ωB97M-V/SMD//B3LYP-D4 gives the 1st TS of Ga-N scission in GaN wet etching (etchant HF, water solvent, cluster model Ga(NH2)2(NH3)-NHGa(NH2)2(NH3)) (3 further explicit waters, etchant at 1 mol/L, a path on which the metal first binds the new group; at this point: Ga-F forms) a Ga-N Wiberg bond order (bond to the leaving group) of 0.50, an intrinsic atomic orbital charge on the central Ga of 1.20 e, an intrinsic atomic orbital charge on the leaving N of -0.92 e and a Ga-F Wiberg bond order (forming bond) of 0.17.
HSE06//r2SCAN+rVV10 predicts that the removal of one surface atom as YF3(g) on fluorinated bixbyite Y2O3(111), with 3.1 bridging F per nm², after adsorbing 3.1 HF per nm² (1.94 nm² cell) (remark: not checked against measurements; a rebuilt layer, which a real surface needn't reach; an upper bound) has a removal energy (at the easiest site found, with any ligands taken from the surface) of 6.78 eV.
HSE06 hybrid DFT gives H interstitial in the interfacial region of HfO2 on Ga-terminated (001) GaAs (0.1 Å into the amorphous HfO2 from interface 2, the lower cation-terminated (001) face of GaAs against HfO2, bonded to 1 O at charge +1, bonded to 1 Ga + 1 Hf at charge -1) (remark: one site in one model; this method missed its lab check) a transition level above valence band of GaAs (+1/-1) of 1.04 eV, a transition level below conduction band of GaAs (+1/-1) of 0.20 eV, a transition level above valence band of amorphous HfO2 (+1/-1) of 3.24 eV and a transition level below conduction band of amorphous HfO2 (+1/-1) of 2.31 eV.
RPBE ΔSCF on r2SCAN+rVV10 geometries gives an N atom (bonded to 2 C and Ta, and to W of the surface; one of 3 alike) of intact adsorbed Ta(NMe2)5 on pristine W(110) (areal coverage of 0.88 per square nanometer) (remark: not checked against measurements; partly dissociated, with a bond stretched by over 18%; at best metastable, as a reacted form is lower) a core-level N 1s binding-energy shift (relative to N bonded to 2 C and Ta in gaseous Ta(NMe2)5, a mean over 5 such atoms, after adding the adsorbate-free surface's work function) of 0.41 eV.
r2SCAN meta-GGA predicts that an additional sodium atom in the amorphous W39Si23N38 matrix (relaxed from the largest voids, site-averaged) (remark: a learned potential made the glass) has a Bader charge of Na (at rest) of 0.83 e, a Bader volume of Na (at rest) of 7.5 Å³, a magnetic moment of Na (at rest) of 0 μB and a distance from Na to its nearest atom (at rest) of 2.22 Å.
r2SCAN+rVV10 gives wurtzite GaN with Ca on 4.17% of the cation sites and Ge on 4.17% of the cation sites (stress-free, one quasi-random Ga44Ca2Ge2N48 cell, uniform polarization reversal through the layered hexagonal structure) (remark: this method missed its lab check; real films switch at far lower fields) an intrinsic coercive field from the path's steepest slope (forward) of 41.4 MV/cm and an intrinsic coercive field from the path's steepest slope (backward) of 41.4 MV/cm.
rev-vdW-DF2 predicts that one hydrogen atom replacing a host atom 1.7 Å beneath the (100) face of ferromagnetic nickel (H at the side of the vacancy, vacancy formation included) has a height of H above the clean surface's top atoms of 0.51 Å, a displacement of H from the lattice site of 2.20 Å, a distance from H to the nearest Ni of 1.80 Å, a Bader charge of H of -0.24 e, a change in the slab's magnetic moment of -0.8 μB and a largest displacement of a host atom of 0.09 Å.
G0W0@ωB97X-D3(BJ)//ωB97X-D3(BJ) gives gaseous Si(NMe2)(OMe)2 (name: (dimethylamido)dimethoxosilicon) (remark: not checked against measurements) a binding energy of occupied level 19 (counted from the highest, with levels of like energy grouped) of 20.6 eV, a binding energy of occupied level 20 (counted from the highest, with levels of like energy grouped) of 22.5 eV, a binding energy of occupied level 21 (counted from the highest, with levels of like energy grouped) of 23.0 eV, a binding energy of occupied level 22 (counted from the highest, with levels of like energy grouped) of 27.8 eV, a binding energy of occupied level 23 (counted from the highest, with levels of like energy grouped) of 30.8 eV and a binding energy of occupied level 24 (counted from the highest, with levels of like energy grouped) of 31.3 eV.